{"compound": "TaIrSrKO6", "space_group": "F-43m, #216", "method": "DFT (r2SCAN)", "volume [A^3/atom]": 12}
{"compound": "Al2Co3Si3O12 garnet", "system": "neutral v_O center, O-rich regime", "method": "r2SCAN+U", "E_f [eV]": 6.2}
{"compound": "Cu2BeGeTe4", "space_group": "I-4", "method": "HSEsol", "theoretical VBM–CBM gap [eV]": 0.8}
{"compound": "PdAlF5 (palladium aluminum fluoride)", "space_group": "C2/c, #15", "method": "DFT (r2SCAN)", "volume [A^3/atom]": 12}
{"compound": "CaO2", "space_group": "I4/mcm", "method": "hybrid DFT (HSE06)", "theoretical Eg^dir [eV]": 5.26}
{"compound": "Gd3Be2AlO8 (gadolinium beryllium aluminum oxide)", "space_group": "P2_1/c, #14", "method": "DFT (r2SCAN)", "rigidity modulus [GPa]": 98, "tensile modulus [GPa]": 248}
{"compound": "HgSbTeF7", "space_group": "P-1, #2", "method": "hybrid DFT (HSE06)", "theoretical VBM–CBM gap [eV]": 0.0}
{"compound": "KLiO (potassium lithium oxide)", "space_group": "Cmce, #64", "method": "hybrid DFT (HSE06)", "theoretical Eg^dir [eV]": 4.00, "density ρ [g/cm^3]": 2.33, "ΔE vs. competing phases [meV per atom]": 7}
{"compound": "LiBaGaN2", "space_group": "P21/c", "method": "r2SCAN+rVV10", "theoretical VBM–CBM gap [eV]": 2.3}
{"compound": "W-Cr compound WCr", "space_group": "Pm-3m, #221", "method": "DFT (r2SCAN)", "bulk elastic modulus [GPa]": 294}
{"compound": "HfY13Ge7Se7", "space_group": "C2, #5", "method": "hybrid DFT (HSE06)", "density ρ [g/cm^3]": 5.84, "ΔE vs. competing phases [meV per atom]": 20}
{"compound": "Cu2IrLa4Si3HBr", "space_group": "P3m1, #156", "method": "DFT (r2SCAN)", "bulk elastic modulus [GPa]": 73}
{"compound": "AgLaTeS", "space_group": "R-3m, #166", "method": "hybrid DFT (HSE06)", "theoretical Eg^dir [eV]": 2.55}
{"compound": "Ni5ZnGe3 (nickel zinc germanide)", "space_group": "P6_3/mcm, #193", "system": "(0001) surface, treated as non-magnetic", "method": "DFT (r2SCAN)", "remark": "perhaps lowered by a distortion", "surface energy σ [J/m²]": 1.1}
{"compound": "Rb3GdSc2O6 (rubidium gadolinium scandium oxide)", "space_group": "I-42d, #122", "method": "DFT (r2SCAN)", "density ρ [g/cm^3]": 4.12, "ΔE vs. competing phases [meV per atom]": 71, "cohesion energy [eV per atom]": 5.45}
{"compound": "SnZrSr2Si2O10", "space_group": "Pna2_1, #33", "method": "hybrid DFT (HSE06)", "volume [A^3/atom]": 15}
{"compound": "LaSe2 (lanthanum diselenide)", "space_group": "P2_1/c, #14", "system": "(11-2) surface", "method": "r2SCAN+rVV10", "surface energy σ [J/m²]": 0.8}
{"compound": "Sm6Ge2RuS14", "space_group": "P3, #143", "method": "DFT (r2SCAN)", "bulk elastic modulus [GPa]": 70}
{"compound": "Ba7Sr6HgO28", "space_group": "P1, #1", "method": "DFT (r2SCAN)", "bulk elastic modulus [GPa]": 74}
{"compound": "Bi2PtIr2Te4 (bismuth platinum iridium telluride)", "space_group": "P-3m1, #164", "method": "r2SCAN+rVV10", "bulk elastic modulus [GPa]": 63}
{"compound": "Sr2Eu2Te3 (strontium europium telluride)", "space_group": "R-3m, #166", "method": "r2SCAN+rVV10", "volume [A^3/atom]": 38}
{"compound": "Li7Ag2As3", "space_group": "P63/mcm", "method": "r2SCAN+rVV10", "total magnetic moment per atom [μB/atom]": 0.0}
{"compound": "SrZn15S16 (strontium zinc sulfide)", "space_group": "Pc, #7", "method": "r2SCANh", "volume [A^3/atom]": 20}
{"compound": "C15b Ni5Hf", "method": "r2SCAN, from the Fermi surface", "⟨ħω_p⟩ [eV]": 2.84}